First-principles data

Calculations on Ti₂NbCdB₄ in P-6m2, no. 187 with r2SCAN yield an atomic volume of 11.5 Å³/atom.
With r2SCAN, we obtain for GdYH₂O₂ in I-42d, no. 122 a G-modulus of 77 GPa and a Young's modulus (Y) of 193 GPa.